DFT results

| formula | space group | system | method | remark | result |
|---|---|---|---|---|---|
| Sb2Te3 | - | sheet, -1.6% uniaxial strain along a shortest lattice vector | DFT (LDA) | - | lowest zone-center optical phonon frequency (negative if imaginary) 50.52 cm⁻¹ |
| SnPtSe₄ | - | two-dimensional crystal | DFT-PBEsol | - | lowest zone-center optical phonon frequency (negative if imaginary) 78.31 cm⁻¹ |
| PbSnO3 | P4mm | - | WC | - | lowest zone-center optical phonon frequency (negative if imaginary) -34.61 cm⁻¹ |
| antifluorite dilithium telluride | Fm3̄m | at 4 GPa | DFT-r2SCAN | - | lowest zone-center optical phonon frequency (negative if imaginary) 308.4 cm⁻¹; direction-averaged optical dielectric constant 4.734; isotropically averaged refractive index n(λ → ∞) 2.176; birefringence n∥ − n⊥ relative to the optic axis 0.000 |
| LiScS₂ | R3̄m | - | DFT-r2SCAN | - | lowest zone-center optical phonon frequency (negative if imaginary) 180.3 cm⁻¹ |
| Cu₄GeSiSb₄ | Amm2 | - | PET-OMAD-S (machine-learned potential) | doubtful: it relaxed to a cell whose proportions differ from the given one's by over 8% | lowest zone-center optical phonon frequency (negative if imaginary) -42.50 cm⁻¹ |
| HgZn2SeTe2 | P3m1 | +3% biaxial strain in the (10-10) plane | DFT-PBEsol | - | lowest zone-center optical phonon frequency (negative if imaginary) 28.80 cm⁻¹ |
| MgSiSb2 | I-42d | - | DFT-PBEsol | - | lowest zone-center optical phonon frequency (negative if imaginary) 42.89 cm⁻¹ |
| TaW₃CN₃ | P3m1 | - | PET-OMat-S (machine-learned potential) | - | lowest zone-center optical phonon frequency (negative if imaginary) 68.41 cm⁻¹ |
| Ag₄OI₂ | I4/mmm | - | SevenNet-l3i5 (machine-learned potential) | - | lowest zone-center optical phonon frequency (negative if imaginary) 14.20 cm⁻¹ |
| PtNi₃GeSi₃ | Pm | - | DFT-PBE | - | lowest zone-center optical phonon frequency (negative if imaginary) 107.9 cm⁻¹ |
| In₂GaSe₃ | P3̄m1 | - | PET-OMAD-S (machine-learned potential) | - | lowest zone-center optical phonon frequency (negative if imaginary) 62.30 cm⁻¹ |